1. β-AlGaO3 (#12): TPSS electron effective mass m* 0.30 m_e
2. Cd4SeS2Te (Pmm2): LDA (remark: doubtful: the gap is so narrow that the bands may be inverted) electron effective mass m* 0.05 m_e
3. CdAlGaTe4 (I-4): PBEsol (remark: doubtful) electron effective mass m* 0.50 m_e
4. GaSc2AlN4 (Pm): PBE electron effective mass m* 0.34 m_e
5. monoclinic Ga3Al2As2Sb3 (#8): PBEsol electron effective mass m* 0.04 m_e
6. SnPtSSe3 (C2/m): PBE (remark: doubtful) electron effective mass m* 0.66 m_e
7. MgZnTe2 (P-4m2): PBE+D3 electron effective mass m* 0.13 m_e
8. triclinic Ga5AlSb2As4 (#1): r2SCAN electron effective mass m* 0.05 m_e
9. rhombohedral TlInV2O6 (#146): PBEsol electron effective mass m* 3.15 m_e
10. monoclinic Cd6Te3S2Se (#8): GLLB-SC electron effective mass m* 0.11 m_e
11. YScTaNbO8 (P2): TPSS (remark: doubtful) electron effective mass m* 2.69 m_e
12. orthorhombic Sn2SbS2I3 (#36), sheet, 2 layers: rev-vdW-DF2 electron effective mass m* 0.32 m_e